First-principles data

formula	system	theory	remark	log10 k for the surface reaction of the adsorbed reactant (k in s⁻¹, 100 °C)	log10 k for the surface reaction of the adsorbed reactant (k in s⁻¹, 200 °C)	log10 k for the surface reaction of the adsorbed reactant (k in s⁻¹, 300 °C)	log10 k for the surface reaction of the adsorbed reactant (k in s⁻¹, 400 °C)
OH-terminated α-cristobalite SiO2(101) with 4.9 OH nm⁻² as single silanols	reaction O-Al(OiPr)2* + H2O → O-Al(OH)(OiPr)* + iPrOH (co-reactant's ligand exchange; following O-H* + Al(OiPr)3 → O-Al(OiPr)2* + iPrOH; the grafted Al is bonded to one O and one OH of the surface), cell area 1.63 nm²	transition-state theory on r2SCAN+rVV10	this method missed its lab check on barriers; the products lie above the transition state	9.7	10.3	10.7	11.0
β-Si3N4(0001) terminated with 6.0 NH2 and 6.0 NH groups per nm²	reaction NH2* + aniline → NHPh* + NH3 (surface group's replacement), cell area 1.50 nm²	transition-state theory on rev-vdW-DF2//r2SCAN+rVV10	not checked against measurements	-15.7	-9.8	-5.9	-3.2